We ran r²SCAN on Cr1 Gd1 O1 S2 (space group C2/m) and found that its number of electrons in occupied 5d states per Gd atom is 1.3, its mean energy of the filled gadolinium 5d states measured from the valence band edge is -3.93 eV, its number of electrons in occupied 4f states per Gd atom is 7.1, its mean energy of the filled gadolinium 4f states measured from the valence band edge is -4.64 eV, its number of electrons in occupied 3d states per Cr atom is 4.4 and its mean energy of the filled chromium 3d states measured from the valence band edge is -2.52 eV.

We ran r²SCAN on Ca2 Ir1 Pd1 Sn4 (space group Amm2) and found that its number of electrons in occupied 5p states per Sn atom is 3.0 and its barycentre of the filled part of the Sn 5p band referenced to the Fermi energy is -3.19 eV.

When Ba7 Ca2 Cr2 Mn3 O20 (space group C2/m) is calculated with r2SCAN+U, the number of electrons in occupied 2p states per O atom is 5.1 and the mean energy of the filled oxygen 2p states measured from the valence band edge is -2.96 eV.

We ran r²SCAN on Ni2 Pt3 (space group R-3m) and found that its number of electrons in occupied 3d states per Ni atom is 8.7, its barycentre of the filled part of the Ni 3d band referenced to the Fermi energy is -2.45 eV, its number of electrons in occupied 5d states per Pt atom is 9.0 and its barycentre of the filled part of the Pt 5d band referenced to the Fermi energy is -3.72 eV.

We ran r²SCAN on Sc3 Zr1 (space group P63/mmc) and found that its number of electrons in occupied 3d states per Sc atom is 1.8, its barycentre of the filled part of the Sc 3d band referenced to the Fermi energy is -0.94 eV, its number of electrons in occupied 4d states per Zr atom is 3.3 and its barycentre of the filled part of the Zr 4d band referenced to the Fermi energy is -1.05 eV.

When Ac2 Na1 Nb1 O6 (space group P21/c) is calculated with r²SCAN, the number of electrons in occupied 2p states per O atom is 4.8 and the mean energy of the filled oxygen 2p states measured from the valence band edge is -1.55 eV.

We ran r2SCAN+rVV10 on C13H12Cl2N4OS (space group P-1) and found that its number of electrons in occupied 2p states per C atom is 2.7, its mean energy of the filled carbon 2p states measured from the valence band edge is -5.09 eV, its number of electrons in occupied 1s states per H atom is 0.7, its mean energy of the filled hydrogen 1s states measured from the valence band edge is -5.29 eV, its number of electrons in occupied 2p states per O atom is 4.7 and its mean energy of the filled oxygen 2p states measured from the valence band edge is -3.14 eV.

We ran r²SCAN on Ga1 Zn11 Zr1 (space group C2/m) and found that its number of electrons in occupied 4d states per Zr atom is 3.8, its barycentre of the filled part of the Zr 4d band referenced to the Fermi energy is -2.01 eV, its number of electrons in occupied 3d states per Zn atom is 10, its barycentre of the filled part of the Zn 3d band referenced to the Fermi energy is -8.10 eV, its number of electrons in occupied 4s states per Ga atom is 1.5 and its barycentre of the filled part of the Ga 4s band referenced to the Fermi energy is -7.85 eV.

We ran r²SCAN on Ca2 Pd2 Zn15 (space group R-3m) and found that its number of electrons in occupied 4d states per Pd atom is 9.6, its barycentre of the filled part of the Pd 4d band referenced to the Fermi energy is -3.09 eV, its number of electrons in occupied 3d states per Zn atom is 10 and its barycentre of the filled part of the Zn 3d band referenced to the Fermi energy is -7.72 eV.

We ran r²SCAN on In1 Ni2 Ru1 Sc4 (space group R-3m) and found that its number of electrons in occupied 5s states per In atom is 1.3, its barycentre of the filled part of the In 5s band referenced to the Fermi energy is -6.13 eV, its number of electrons in occupied 5p states per In atom is 2.8 and its barycentre of the filled part of the In 5p band referenced to the Fermi energy is -2.29 eV.

When Ga3 Ti2 Zr3 (space group P63/mcm) is calculated with r²SCAN, the number of electrons in occupied 4p states per Ga atom is 2.6 and the barycentre of the filled part of the Ga 4p band referenced to the Fermi energy is -1.85 eV.

We ran r2SCAN+rVV10 on As1 K1 Se3 Tl1 (space group Pmmn) and found that its number of electrons in occupied 3p states per K atom is 6.0, its barycentre of the filled part of the K 3p band referenced to the Fermi energy is -13.66 eV, its number of electrons in occupied 6s states per Tl atom is 1.9, its barycentre of the filled part of the Tl 6s band referenced to the Fermi energy is -4.63 eV, its number of electrons in occupied 6p states per Tl atom is 1.0 and its number of electrons in occupied 4s states per As atom is 1.6.